Calculated properties

| Crystal | System | Method | Remark | Peak cross-section of the O K-edge absorption (1st of 4 peaks) [Mb] | Peak cross-section of the O K-edge absorption (2nd of 4 peaks) [Mb] | Peak cross-section of the O K-edge absorption (3rd of 4 peaks) [Mb] | Peak cross-section of the O K-edge absorption (4th of 4 peaks) [Mb] |
|---|---|---|---|---|---|---|---|
| InGaZnO<sub>4</sub> (amorphous) | O atom (neighbours Zn at 1.94 Å (which has 4 O), Zn at 2.08 Å (6 O), In at 2.10 Å (6 O), Zn at 2.13 Å (5 O)), non-defective cell, melt-quench realization 7, spectrum broadened by 1 eV, photon energies calibrated using the experimental ZnO peak | LAK with a full core hole on r2SCAN geometries | not checked against measurements; a learned potential made the glass | 1.01 | 0.82 | 0.73 | 0.44 |